Q: What does RPBE//rev-vdW-DF2 give for the surface reaction Ru(C₂H₅)Cl(CO)₃_ads → RuCl(CO)₃_ads + C₂H₅_ads over Ru(0001) (remark: a ligand is bound by another atom than usual; only an estimate, as no saddle converged)?
A: The forward activation barrier from the adsorbed reactant is 1.45 eV.